Calculated properties

According to r2SCAN+rVV10, the reaction Si-O + HCl → Si-Cl + H-O of one molecule with one Si-O bond in borosilicate glass with an atomic ratio B:Si = 4:15 (modeled as Si30B8O72) (attack at the Si of one SiO4 unit, 1.62 Å bond taken as typical, leaving O shared by 2 Si with a bridging angle of 130°) (remark: the glass is a bond-switching model) has a zero-point shift in the energy of the molecular precursor state at the bond (free gas and empty glass as reference) of 0.07 eV and a zero-point contribution to the energy of reaction (referenced to the isolated molecule and pristine glass) of 0.15 eV. According to r2SCAN+rVV10, the reaction Al-O + NH3 → Al-NH2 + H-O of one molecule with one Al-O bond in non-crystalline LaAlO3 (for cleavage of one typical 1.81 Å bond between the Al under attack (bound to 4 O) and the departing O (bound to 2 Al and 2 La, at 94°, 97° and 158° to that bond)) (remark: a learned potential made the glass; other bonds change too) has a zero-point shift in the energy of the molecular precursor state at the bond (free gas and empty glass as reference) of 0.14 eV. At the r2SCAN+rVV10 level, the reaction Si-CH3 + H2S → Si-SH + CH4 of one molecule with one Si-CH3 bond in organosilicate glass (SiCOH) with one methyl group to three Si (modelled as Si30C10O55H30) (at one 1.84 Å bond picked for a low transition state, with the attacked Si bonded to 3 O and 1 C, and the leaving C to 3 H and 1 Si at angles of 109°, 111° and 112° to the bond) (remark: the glass is a bond-switching model) shows a zero-point shift in the energy of the molecular precursor state at the bond (free gas and empty glass as reference) of 0.04 eV, a ZPE correction to the barrier measured from the separated reactants (free gas and empty glass) of 0.00 eV and a ZPE correction to the reaction energy (relative to the free gas and the empty glass, by-product removed to the gas phase) of 0.07 eV. According to r2SCAN+rVV10, the reaction Nb-O + CH3OH → Nb-OCH3 + H-O of one molecule with one Nb-O bond in amorphous Nb2O5 (at one 1.83 Å bond picked as typical, with the attacked Nb bonded to 5 O, and the leaving O to 2 Nb at an angle of 136° to the bond) (remark: a learned potential made the glass; other bonds change too; includes a lasting rearrangement of the glass) has a zero-point shift in the energy of the molecular precursor state at the bond (free gas and empty glass as reference) of 0.11 eV. According to r2SCAN+rVV10, the reaction Si-N + CH3OH → Si-OCH3 + H-N of one molecule with one Si-N bond in amorphous SiBCN (hydrogen content 8 at.%, cell composition Si28B24N54C8H10) (a single typical 1.75 Å bond between the attacked Si (bound to 4 N) and the leaving N (bound to 3 Si, angles to the bond 99° and 125°)) (remark: the glass is a bond-switching model; this glass's gap and easiest reactions may be those of defects) has a zero-point shift in the energy of the molecular precursor state at the bond (free gas and empty glass as reference) of 0.04 eV. At the r2SCAN+rVV10 level, the reaction In-O + H2 → In-H + H-O of one molecule with one In-O bond in non-crystalline InGaZnO4 (at one typical 2.26 Å bond of the attacked InO6 unit, leaving-group O attached to 2 Zn and 2 In, its other bonds at 90°, 99° and 132° to this one) (remark: a learned potential made the glass) shows a zero-point shift in the energy of the molecular precursor state at the bond (free gas and empty glass as reference) of 0.16 eV. According to r2SCAN+rVV10, the reaction Si-O + H2S → Si-SH + H-O of one molecule with one Si-O bond in porous organosilica glass (SiCOH) with Me/Si = 2/3 (simulation cell: Si27C18O45H54) (attack at the Si of one SiO3C1 unit, 1.63 Å bond taken as typical, leaving O shared by 2 Si with a bridging angle of 143°) (remark: the glass is a bond-switching model) has a zero-point shift in the energy of the molecular precursor state at the bond (free gas and empty glass as reference) of 0.04 eV and a zero-point contribution to the energy of reaction (referenced to the isolated molecule and pristine glass) of 0.13 eV.